Computed values

| compound | case | theory | result |
|---|---|---|---|
| gaseous Hf(NH2)3(NMe2)⁺ | doublet, cation of: triamido(dimethylamido)hafnium | ωB97X-D3(BJ) | minimum Hf–N distance between central atom and ligand 2.011 Å; max. central atom-ligand distance d(Hf-N) 2.249 Å; minimum bond angle θ(N–Hf–N) 101 °; largest angle subtended at Hf by two N atoms 116 ° |
| gaseous Hf(NMe2)3(hmds) | hmds: bis(trimethylsilyl)amido | PBE0-D3(BJ) | min. d(Hf-N) (central atom–ligand) 2.026 Å; upper end of the range of central Hf to ligand N distances 2.070 Å; central Hf atomic charge from intrinsic atomic orbitals 1.38 e; QTAIM charge on the central Hf 2.46 e |
| gaseous Hf(NH2)(NMe2)3 | - | PBE0-D3(BJ) | min. d(Hf-N) (central atom–ligand) 2.031 Å; upper end of the range of central Hf to ligand N distances 2.049 Å; central Hf atomic charge from intrinsic atomic orbitals 1.39 e; QTAIM charge on the central Hf 2.46 e |
| gaseous Hf(NMe2)3(iPr-amd) | iPr-amd: N,N'-diisopropylacetamidinato | PBE0-D3(BJ) | min. d(Hf-N) (central atom–ligand) 2.031 Å; upper end of the range of central Hf to ligand N distances 2.306 Å; central Hf atomic charge from intrinsic atomic orbitals 1.39 e; QTAIM charge on the central Hf 2.50 e |
| gaseous Hf(NMe2)4(PH3) | - | PBE0-D3(BJ) | min. d(Hf-N) (central atom–ligand) 2.043 Å; upper end of the range of central Hf to ligand N distances 2.055 Å; distance from the central Hf to the ligand P atom 2.984 Å; central Hf atomic charge from intrinsic atomic orbitals 1.31 e; QTAIM charge on the central Hf 2.45 e |
| gaseous Hf(NMe2)3(dmp) | dmp: 3-dimethylaminopropyl | PBE0-D3(BJ) | min. d(Hf-N) (central atom–ligand) 2.041 Å; upper end of the range of central Hf to ligand N distances 2.565 Å; distance from the central Hf to the ligand C atom 2.265 Å; central Hf atomic charge from intrinsic atomic orbitals 1.34 e; QTAIM charge on the central Hf 2.42 e |
| gaseous [Hf(NH2)4]2 | - | PBE0-D3(BJ) | min. d(Hf-N) (central atom–ligand) 2.045 Å; upper end of the range of central Hf to ligand N distances 2.483 Å; central Hf atomic charge from intrinsic atomic orbitals 1.51 e; QTAIM charge on the central Hf 2.58 e; M–M distance, where M is the central atom 3.207 Å |